Simulation summary

substitutional Si on Al sites at the RhAl(110)/O-terminated α-quartz SiO2(0001) coincidence interface (solute at the most compressed of the Al sites, 1.25 nm² of interface per solute, matching 10:6 surface unit cells, rotated 0°, SiO2 at 0.9% and -1.1% strain) was studied in DFT-r2SCAN (remark: not checked against measurements; an idealized interface, with no sites tried inside the SiO2; the partner has distorted; the solute relaxes over 1 Å off that site), where its energy change on moving the solute from a substitutional site in bulk RhAl to the segregation site equals -0.18 eV. Within DFT-r2SCAN, RhAl (CsCl prototype), Σ5 (310)[001] symmetric tilt GB, Cu on Rh site (one Rh atom replaced by solute per 0.84 nm² of GB, 1.3 Å from the boundary plane) (remark: not checked against measurements) is found to have an energy change on moving the solute from a substitutional site in bulk RhAl to the segregation site of -1.08 eV.